When the point defect Naᵢ in α-stannous oxide [No. 129] (μ_i = μ_i(pure element) for every species) is calculated with hybrid DFT (HSE06) (remark: an unsure finite-size correction; a lower state may be missing; not checked against measurements), the E_form (E_F at midgap) is 1.29 eV, the most stable charge state with the Fermi level at midgap is 1 e and the charge-state +1 formation energy (E_F at the VB maximum) is 1.12 eV. We ran r2SCAN with HSE06 band edges on the point defect F_O in LiNbO3-type lithium metatantalate (μ_i = μ_i(pure element) for every species) (remark: not checked against measurements) and found that its E_form (E_F at midgap) is -1.49 eV and its most stable charge state with the Fermi level at midgap is 1 e. We ran rev-vdW-DF2 with HSE06 band edges on the point defect Co_Ga in monoclinic Al7 Ga1 N8 [No. 8] (ordered alloy, chemical potentials referenced to the elemental phases) (remark: not checked against measurements) and found that its E_form (E_F at midgap) is 3.04 eV and its most stable charge state with the Fermi level at midgap is -1 e. We ran r2SCAN with HSE06 band edges on the point defect C_Ga in beta-gallia [No. 12] (at the 4i position with 4 O nearest neighbours, average bond length 1.85 Å, with elemental reservoirs) (remark: not checked against measurements) and found that its E_form (E_F at midgap) is 3.18 eV and its most stable charge state with the Fermi level at midgap is 1 e. We ran r2SCAN with HSE06 band edges on Ca on Ga's site in ZnInGaO4 [R3m] (with the pure elements as reservoirs) (remark: not checked against measurements) and found that its E_form (E_F at midgap) is -0.04 eV and its most stable charge state with the Fermi level at midgap is -1 e. We ran r2SCAN with HSE06 band edges on the point defect Al_In in indium(III) nitride (μ_i = μ_i(pure element) for every species) (remark: an unsure finite-size correction; not checked against measurements) and found that its E_form (E_F at midgap) is -2.61 eV and its most stable charge state with the Fermi level at midgap is 0.00 e. When the point defect La_Mg in magnesia (μ_i = μ_i(pure element) for every species) is calculated with rev-vdW-DF2 with HSE06 band edges (remark: not checked against measurements), the E_form (E_F at midgap) is 2.26 eV and the most stable charge state with the Fermi level at midgap is 1 e. When the point defect Gd_Ga in gallium(III) nitride (μ_i = μ_i(pure element) for every species) is calculated with rev-vdW-DF2 with HSE06 band edges (remark: not converged with the cell's size; the guest's 4f shell is frozen; not checked against measurements), the E_form (E_F at midgap) is -0.37 eV and the most stable charge state with the Fermi level at midgap is 0.00 e. When Cr on Nb's site in ferroelectric LiNbO3 [R3c] (with the pure elements as reservoirs) is calculated with rev-vdW-DF2 with HSE06 band edges (remark: not checked against measurements), the E_form (E_F at midgap) is 4.05 eV and the most stable charge state with the Fermi level at midgap is 1 e. When the point defect Sb_Al in aluminium arsenide (μ_i = μ_i(pure element) for every species) is calculated with hybrid DFT (HSE06) (remark: not checked against measurements), the E_form (E_F at midgap) is 2.73 eV, the most stable charge state with the Fermi level at midgap is 1 e, the charge-state +2 formation energy (E_F at the VB maximum) is 0.73 eV, the charge-state +1 formation energy (E_F at the VB maximum) is 1.69 eV and the charge-state 0 formation energy (E_F at the VB maximum) is 3.08 eV. We ran r2SCAN+rVV10 with HSE06 band edges on the point defect Pdᵢ in tungstenite (tungsten disulphide) [No. 194] (μ_i = μ_i(pure element) for every species) (remark: a lower state may be missing; not checked against measurements) and found that its E_form (E_F at midgap) is 1.43 eV and its most stable charge state with the Fermi level at midgap is 0.00 e. We ran rev-vdW-DF2 with HSE06 band edges on the point defect Ga_Cd in zinc-blende cadmium(II) sulfide (μ_i = μ_i(pure element) for every species) (remark: not checked against measurements) and found that its E_form (E_F at midgap) is -0.52 eV and its most stable charge state with the Fermi level at midgap is 1 e. We ran r2SCAN with HSE06 band edges on the point defect In_Cu in cubic dicopper oxide [No. 224] (μ_i = μ_i(pure element) for every species) (remark: not converged with the cell's size; not checked against measurements) and found that its E_form (E_F at midgap) is 0.27 eV and its most stable charge state with the Fermi level at midgap is 0.00 e. When the point defect Pb_Ta in B-tantalum(V) oxide (μ_i = μ_i(pure element) for every species) is calculated with hybrid DFT (HSE06) (remark: a hybrid suits this metal reservoir poorly; not checked against measurements), the E_form (E_F at midgap) is 8.55 eV, the most stable charge state with the Fermi level at midgap is -1 e, the charge-state +1 formation energy (E_F at the VB maximum) is 9.30 eV, the charge-state 0 formation energy (E_F at the VB maximum) is 9.98 eV, the charge-state -1 formation energy (E_F at the VB maximum) is 10.94 eV and the charge-state -3 formation energy (E_F at the VB maximum) is 17.68 eV. We ran rev-vdW-DF2 with HSE06 band edges on Cr on In's site in zinc-blende InAs [F-43m] (with the pure elements as reservoirs) (remark: not checked against measurements) and found that its E_form (E_F at midgap) is 1.13 eV and its most stable charge state with the Fermi level at midgap is 1 e. We ran hybrid DFT (HSE06) on the point defect Si_O in corundum (aluminium oxide) (μ_i = μ_i(pure element) for every species) (remark: not checked against measurements) and found that its E_form (E_F at midgap) is 11.75 eV, its most stable charge state with the Fermi level at midgap is 4 e, its charge-state +4 formation energy (E_F at the VB maximum) is -4.47 eV, its charge-state +3 formation energy (E_F at the VB maximum) is -0.12 eV, its charge-state +2 formation energy (E_F at the VB maximum) is 4.58 eV and its charge-state +1 formation energy (E_F at the VB maximum) is 9.41 eV. We ran r2SCAN with HSE06 band edges on Y on B's site in Al7BN8 [Cm] (an ordered alloy, with the pure elements as reservoirs) (remark: not converged with the cell's size; not checked against measurements) and found that its E_form (E_F at midgap) is -2.21 eV and its most stable charge state with the Fermi level at midgap is 0.00 e. When B on O's site in wurtzite BeO [P63mc] (with the pure elements as reservoirs) is calculated with r2SCAN with HSE06 band edges (remark: not checked against measurements), the E_form (E_F at midgap) is 12.38 eV and the most stable charge state with the Fermi level at midgap is 0.00 e. We ran hybrid DFT (HSE06) on the point defect Mgᵢ in cubic aluminium phosphide (μ_i = μ_i(pure element) for every species) (remark: a lower state may be missing; not checked against measurements) and found that its E_form (E_F at midgap) is 1.05 eV, its most stable charge state with the Fermi level at midgap is 2 e and its charge-state +2 formation energy (E_F at the VB maximum) is -1.24 eV. When the point defect O_Se in α-germanium monoselenide [No. 62] (μ_i = μ_i(pure element) for every species) is calculated with hybrid DFT (HSE06) (remark: not checked against measurements), the E_form (E_F at midgap) is -1.07 eV, the most stable charge state with the Fermi level at midgap is 0.00 e, the charge-state 0 formation energy (E_F at the VB maximum) is -1.07 eV and the charge-state -2 formation energy (E_F at the VB maximum) is 1.63 eV. When Ba on Si's site in zinc-blende GeSi [F-43m] (with the pure elements as reservoirs) is calculated with hybrid DFT (HSE06) (remark: not converged with the cell's size; not checked against measurements), the E_form (E_F at midgap) is 2.97 eV, the most stable charge state with the Fermi level at midgap is 0.00 e, the charge-state 0 formation energy (E_F at the VB maximum) is 2.97 eV, the charge-state -1 formation energy (E_F at the VB maximum) is 3.71 eV and the charge-state -2 formation energy (E_F at the VB maximum) is 4.66 eV. When the point defect Sb_Ti in rutile (titania) (μ_i = μ_i(pure element) for every species) is calculated with rev-vdW-DF2 with HSE06 band edges (remark: not checked against measurements), the E_form (E_F at midgap) is 4.91 eV and the most stable charge state with the Fermi level at midgap is 1 e. When Pd on C's site in 3C-SiC [F-43m] (with the pure elements as reservoirs) is calculated with hybrid DFT (HSE06) (remark: a hybrid suits this metal reservoir poorly; not checked against measurements), the E_form (E_F at midgap) is 3.51 eV, the most stable charge state with the Fermi level at midgap is 2 e, the charge-state +2 formation energy (E_F at the VB maximum) is 1.29 eV, the charge-state +1 formation energy (E_F at the VB maximum) is 2.96 eV and the charge-state 0 formation energy (E_F at the VB maximum) is 4.96 eV. When the point defect Bi_Zr in orthorhombic hafnium zirconate [No. 65] (μ_i = μ_i(pure element) for every species) is calculated with hybrid DFT (HSE06) (remark: a hybrid suits this metal reservoir poorly; not checked against measurements), the E_form (E_F at midgap) is 8.06 eV, the most stable charge state with the Fermi level at midgap is -1 e, the charge-state +1 formation energy (E_F at the VB maximum) is 6.55 eV and the charge-state -1 formation energy (E_F at the VB maximum) is 10.72 eV.